formula; case; theory; remark; result
amorphous oxide of Ga and Zn in the atomic ratio 1:5; "Zn atom (bonded to 3 O; 3.73 Å from the defect) at an O vacancy (charge 0; the missing O was bonded to 4 Zn; nearest metals Zn at 1.4 Å, Zn at 1.9 Å, Zn at 1.9 Å, Ga at 3.3 Å and Zn at 3.5 Å)"; HSE06 on r²SCAN geometries; "such values missed their lab check; a learned potential made the glass; the sign means little, as η is near 1"; quadrupole coupling C_Q of ⁶⁷Zn -48.6 MHz
amorphous InGaZnO4; "Zn atom (bonded to 4 O; to 5 O without the defect; 2.42 Å from the defect) at an O vacancy (charge 0; the missing O was bonded to 1 In, 1 Ga and 1 Zn; nearest metals Ga at 1.8 Å, In at 2.1 Å, Zn at 2.4 Å, Ga at 2.8 Å and Ga at 3.2 Å)"; r²SCAN; "such values missed their lab check; a learned potential made the glass; it may ionize in a larger cell"; "quadrupole coupling C_Q of ⁶⁷Zn 41.7 MHz; field-gradient asymmetry η 0.13"
amorphous 1:3:2 indium-gallium-zinc oxide; Zn atom (bonded to 4 O at 1.93 to 2.04 Å), quenched, defect-free, sample ID 1; r²SCAN; "such values missed their lab check; a learned potential made the glass"; "quadrupole coupling C_Q of ⁶⁷Zn 31.8 MHz; field-gradient asymmetry η 0.51"
amorphous 2:1:1 indium-gallium-zinc oxide; "Zn atom (bonded to 4 O; to 5 O without the defect; 3.87 Å from the defect) at an O vacancy (charge 0; the missing O was bonded to 1 In, 1 Ga and 1 Zn; nearest metals Zn at 1.5 Å, Ga at 1.7 Å, In at 2.1 Å, Ga at 2.9 Å and Zn at 3.5 Å)"; r²SCAN; "such values missed their lab check; a learned potential made the glass"; "quadrupole coupling C_Q of ⁶⁷Zn -22.9 MHz; field-gradient asymmetry η 0.34"
amorphous 1:1:2 indium-gallium-zinc oxide; "Zn atom (with a share of the trapped electrons; neighbours O at 1.98, 2.00 and 2.12 Å; nearest metal Zn at 2.74 Å; 4.29 Å from the defect) at interstitial H (charge -1; as a hydroxyl; nearest metals Zn at 2.4 Å, Zn at 2.4 Å, Zn at 2.5 Å, Ga at 2.8 Å and In at 3.0 Å)"; HSE06 on r²SCAN geometries; "such values missed their lab check; a learned potential made the glass; it may ionize in a larger cell; metals trap two of the electrons, and in HSE06 such forms are almost never as stable as charge +1"; "quadrupole coupling C_Q of ⁶⁷Zn 12.4 MHz; field-gradient asymmetry η 0.59"
amorphous 1:1:4 indium-gallium-zinc oxide; Zn atom (bonded to 4 O at 1.89 to 2.32 Å), quenched, defect-free, sample ID 4; r²SCAN with semicore states; "such values missed their lab check; a learned potential made the glass"; quadrupole coupling C_Q of ⁶⁷Zn 38.3 MHz
amorphous oxide of Ga and Zn in the atomic ratio 1:1; "Zn atom (bonded to 5 O; 3.05 Å from the defect) at an O vacancy (charge 0; the missing O was bonded to 2 Ga and 2 Zn; nearest metals Zn at 1.7 Å, Ga at 1.8 Å, Ga at 1.8 Å, Zn at 2.6 Å and Zn at 3.1 Å)"; r²SCAN; "such values missed their lab check; a learned potential made the glass"; "quadrupole coupling C_Q of ⁶⁷Zn 16.0 MHz; field-gradient asymmetry η 0.59"
amorphous In-Zn oxide (In:Zn = 2:1); "Zn atom (bonded to 4 O; to 5 O without the defect; 3.92 Å from the defect) at an O vacancy (charge +2; the missing O was bonded to 3 In; nearest metals In at 2.1 Å, In at 2.6 Å, In at 3.4 Å, In at 3.5 Å and In at 3.5 Å)"; LAK on r²SCAN geometries; "such values missed their lab check; a learned potential made the glass"; quadrupole coupling C_Q of ⁶⁷Zn 15.3 MHz
amorphous oxide of In and Zn in the atomic ratio 1:3; "Zn atom (bonded to 5 O; 2.54 Å from the defect) at an O vacancy holding two H (charge +2; as one H on metal and a hydroxyl; the missing O was bonded to 1 In and 3 Zn; nearest metals Zn at 2.0 Å, Zn at 2.3 Å, Zn at 2.4 Å, In at 2.4 Å and Zn at 3.2 Å)"; LAK on r²SCAN geometries; "such values missed their lab check; a learned potential made the glass"; quadrupole coupling C_Q of ⁶⁷Zn 10.0 MHz
amorphous In-Ga-Zn oxide (In:Ga:Zn = 2:1:3); "Zn atom (bonded to 4 O; 3.68 Å from the defect) at an O vacancy (charge 0; the missing O was bonded to 2 In and 2 Zn; nearest metals Zn at 1.6 Å, In at 1.7 Å, In at 2.4 Å, Zn at 2.4 Å and Zn at 3.7 Å)"; LAK on r²SCAN geometries; "such values missed their lab check; a learned potential made the glass"; quadrupole coupling C_Q of ⁶⁷Zn 20.0 MHz
amorphous In-Ga-Zn oxide (In:Ga:Zn = 2:2:1); "Zn atom (bonded to 4 O; 3.17 Å from the defect) at interstitial H (charge -1; as H on metal; nearest metals Ga at 1.7 Å, Zn at 1.8 Å, Zn at 2.7 Å, Ga at 3.0 Å and Ga at 3.1 Å)"; HSE06 on r²SCAN geometries; "such values missed their lab check; a learned potential made the glass; usually not the lowest form at this charge"; quadrupole coupling C_Q of ⁶⁷Zn -20.1 MHz
amorphous 2:3:1 indium-gallium-zinc oxide; "Zn atom (bonded to 4 O; 3.27 Å from the defect) at an O vacancy holding one H (charge +1; as H on metal; the missing O was bonded to 1 In and 2 Ga; nearest metals Ga at 2.0 Å, In at 2.0 Å, Ga at 2.4 Å, Ga at 3.5 Å and Zn at 3.5 Å)"; HSE06 on r²SCAN geometries; "such values missed their lab check; a learned potential made the glass"; quadrupole coupling C_Q of ⁶⁷Zn 15.6 MHz
amorphous 3:1:2 indium-gallium-zinc oxide; "Zn atom (bonded to 4 O; 2.36 Å from the defect) at interstitial H (charge -1; as a hydroxyl; nearest metals Zn at 2.4 Å, Zn at 2.4 Å, In at 2.6 Å, In at 2.7 Å and In at 2.9 Å)"; HSE06 on r²SCAN geometries; "such values missed their lab check; a learned potential made the glass; the structure isn't a minimum in HSE06; it may ionize in a larger cell; metals trap two of the electrons, and in HSE06 such forms are almost never as stable as charge +1; includes a lasting rearrangement of the glass"; quadrupole coupling C_Q of ⁶⁷Zn -16.3 MHz
amorphous 2:1:2 indium-gallium-zinc oxide; "Zn atom (neighbours O at 1.93, 1.97 and 2.01 Å; H at 1.62 Å; nearest metal Zn at 3.00 Å; 1.62 Å from the defect) at interstitial H (charge -1; as H on metal; nearest metals Zn at 1.6 Å, In at 2.1 Å, Zn at 2.5 Å, Ga at 2.5 Å and Zn at 3.2 Å)"; HSE06 on r²SCAN geometries; "such values missed their lab check; a learned potential made the glass; usually not the lowest form at this charge; includes a lasting rearrangement of the glass"; "quadrupole coupling C_Q of ⁶⁷Zn 20.0 MHz; field-gradient asymmetry η 0.68"
amorphous oxide of Ga and Zn in the atomic ratio 1:2; "Zn atom (with a share of the trapped electrons; neighbours O at 1.97, 2.02 and 2.18 Å; nearest metal Zn at 2.45 Å; 1.6 Å from the defect) at an O vacancy holding one H (charge -1; as H on metal; the missing O was bonded to 1 Ga and 3 Zn; nearest metals Zn at 1.5 Å, Zn at 1.6 Å, Zn at 1.8 Å, Zn at 2.0 Å and Zn at 3.3 Å)"; HSE06 on r²SCAN geometries; "such values missed their lab check; a learned potential made the glass; metals trap two of the electrons, and in HSE06 such forms are almost never as stable as charge +1"; "quadrupole coupling C_Q of ⁶⁷Zn -22.2 MHz; field-gradient asymmetry η 0.72"
amorphous 1:3:6 indium-gallium-zinc oxide; "Zn atom (bonded to 4 O; 3.82 Å from the defect) at an O vacancy holding one H (charge -1; as H on metal; the missing O was bonded to 1 Ga and 3 Zn; nearest metals Zn at 1.4 Å, Zn at 1.4 Å, Zn at 1.6 Å, Zn at 3.4 Å and Zn at 3.4 Å)"; r²SCAN; "such values missed their lab check; a learned potential made the glass; metals trap two of the electrons, and in HSE06 such forms are almost never as stable as charge +1"; "quadrupole coupling C_Q of ⁶⁷Zn -15.7 MHz; field-gradient asymmetry η 0.81"
amorphous oxide of In and Zn in the atomic ratio 1:1; Zn atom (bonded to 4 O at 1.98 to 2.00 Å), quenched, defect-free, sample ID 4; LAK on r²SCAN geometries; "such values missed their lab check; a learned potential made the glass"; quadrupole coupling C_Q of ⁶⁷Zn -10.7 MHz
amorphous 5:1:6 indium-gallium-zinc oxide; Zn atom (bonded to 4 O at 1.90 to 2.04 Å) (the higher in coupling of 2 such), quenched, defect-free, sample ID 4; r²SCAN with semicore states; "such values missed their lab check; a learned potential made the glass"; quadrupole coupling C_Q of ⁶⁷Zn 23.2 MHz
amorphous 10:1:1 indium-gallium-zinc oxide; "Zn atom (bonded to 5 O; 3.06 Å from the defect) at interstitial H (charge -1; as H on metal; nearest metals In at 2.0 Å, In at 2.0 Å, In at 2.5 Å, In at 3.0 Å and Zn at 3.1 Å)"; r²SCAN; "such values missed their lab check; a learned potential made the glass; usually not the lowest form at this charge"; "quadrupole coupling C_Q of ⁶⁷Zn 22.5 MHz; field-gradient asymmetry η 0.68"
amorphous oxide of In and Zn in the atomic ratio 1:5; "Zn atom (neighbours O at 1.96, 2.00 and 2.01 Å; H at 1.70 Å; nearest metal Zn at 2.87 Å; 1.7 Å from the defect) at an O vacancy holding one H (charge +1; as H on metal; the missing O was bonded to 1 In and 4 Zn; nearest metals Zn at 1.8 Å, Zn at 2.2 Å, In at 2.2 Å, Zn at 2.6 Å and Zn at 2.7 Å)"; LAK on r²SCAN geometries; "such values missed their lab check; a learned potential made the glass"; "quadrupole coupling C_Q of ⁶⁷Zn -14.5 MHz; field-gradient asymmetry η 0.71"
amorphous 4:2:3 indium-gallium-zinc oxide; Zn atom (bonded to 5 O at 1.94 to 2.20 Å), quenched, defect-free, sample ID 5; r²SCAN; "such values missed their lab check; a learned potential made the glass"; "quadrupole coupling C_Q of ⁶⁷Zn -21.2 MHz; field-gradient asymmetry η 0.08"